First-principles data

Within GGA-PBEsol, ordered NiAs$_{0.5}$Sb$_{0.5}$ [#187] is found to have a min. optical phonon freq. at Γ (imag. as negative) of 122.9 cm^-1.